First-principles data

RuPt2 in I4/mmm, no. 139, neutral hydrogen interstitial defect (H_i), 27-atom cell, Ru-rich by AM05 (remark: doubtful: it includes the strain energy of another functional's geometry) → ΔE_f 0.6 eV
rock-salt KCl, neutral potassium monovacancy (VK), 32-atom cell, K-rich by PET-OMat-S (machine-learned potential) → ΔE_f 3.3 eV
MnGa4Al in I4/mcm, no. 140, neutral hydrogen interstitial defect (H_i), 24-atom cell, from the pure elements by DFT (PBEsol) → ΔE_f 0.2 eV
Pt9AgCu2 in P4/mmm, no. 123, neutral silver on the copper site (AgCu), 48-atom cell, from the pure elements by DFT (PBEsol) → ΔE_f 0.6 eV
BaTiNiP2 in I-4m2, neutral Ni-on-P antisite, 25-atom cell, from the pure elements by DFT (LDA) (remark: doubtful: it includes the strain energy of another functional's geometry) → ΔE_f 3.5 eV
MgCd4Se2Te3 in Cm, no. 8, neutral cadmium monovacancy (VCd) (next to 3 Se and 1 Te), 30-atom cell, from the pure elements by DFT (PBEsol) (remark: doubtful) → ΔE_f 3.2 eV
YScAl2N4 in C2/m, no. 12, neutral yttrium on the scandium site (YSc), 32-atom cell, from the pure elements by DFT (PBEsol) → ΔE_f 1.1 eV
Mg3Pt12Ge in P4/mmm, no. 123, neutral platinum monovacancy (VPt) (site 3 of 5), 32-atom cell, from the pure elements by PET-MAD-S 1.6 (machine-learned potential) → ΔE_f 1.5 eV
BaHAt in P4/nmm, neutral Ba vacancy, 24-atom cell, from the pure elements by PET-MAD-S 1.6 (machine-learned potential) → ΔE_f 6.3 eV
LaRhNiSnAs in P4/nmm, no. 129, neutral boron interstitial defect (B_i), 30-atom cell, from the pure elements by DFT (r2SCAN) → ΔE_f 1.4 eV
Ca2BiAs in P4/mmm, no. 123, neutral bismuth monovacancy (VBi), 32-atom cell, from the pure elements by hybrid DFT (HSE06) (remark: doubtful: it includes the strain energy of another functional's geometry) → ΔE_f 1.1 eV
ordered Cd0.4Hg0.6Te in Cm, no. 8, neutral cadmium on the mercury site (CdHg) (site 2 of 2), 30-atom cell, from the pure elements by r²SCAN+rVV10 → ΔE_f -0.7 eV
Ag7Cu in P4/mmm, no. 123, neutral copper monovacancy (VCu), 32-atom cell, Cu-rich by DFT (r2SCAN) → ΔE_f 0.4 eV
TaW5Mo2 in Pbam, no. 55, neutral tungsten monovacancy (VW) (site 1 of 3), 32-atom cell, from the pure elements by DFT (PBEsol) (remark: doubtful) → ΔE_f 4.1 eV
NbWMo2 in P4/mmm, no. 123, neutral tungsten monovacancy (VW), 32-atom cell, from the pure elements by DFT (PBEsol) → ΔE_f 4.5 eV
TaMoS3Se in P3m1, neutral Mo-on-S antisite (site 3 of 6), 36-atom cell, from the pure elements by r²SCAN+rVV10 → ΔE_f 4.2 eV
NbIr7 in Fm-3m, no. 225, neutral iridium monovacancy (VIr) (next to 12 Ir), 32-atom cell, Ir-rich by r²SCAN+SOC (remark: doubtful) → ΔE_f 1.9 eV
HfZr2B6 in P-31m, no. 162, neutral zirconium monovacancy (VZr), 27-atom cell, from the pure elements by DFT (PBEsol) → ΔE_f 6.1 eV
Hf3Ta3NbC7 in P1, no. 1, neutral niobium on the hafnium site (NbHf) (site 1 of 3), 28-atom cell, from the pure elements by MACE-MPA-0 (machine-learned potential) → ΔE_f 1.0 eV
NbSi7C8 in P-4m2, no. 115, neutral niobium monovacancy (VNb), 64-atom cell, from the pure elements by hybrid DFT (HSE06) (remark: doubtful: it includes the strain energy of another functional's geometry) → ΔE_f 2.7 eV
Mg3Hf2 in R-3m, neutral Hf vacancy, 35-atom cell, Mg-rich by DFT (r2SCAN) → ΔE_f 2.7 eV
SnSi4 in I-4m2, neutral Si-on-Sn antisite, 30-atom cell, Sn-rich by GAM (remark: doubtful: it includes the strain energy of another functional's geometry) → ΔE_f -0.7 eV
Sc2C3N6 in C2/m, no. 12, neutral nitrogen monovacancy (VN) (site 1 of 3), 33-atom cell, from the pure elements by hybrid DFT (HSE06) (remark: doubtful: it includes the strain energy of another functional's geometry) → ΔE_f 2.9 eV
SrPd2S4 in P21/m, no. 11, neutral strontium monovacancy (VSr), 28-atom cell, from the pure elements by DFT (PBEsol) → ΔE_f 5.8 eV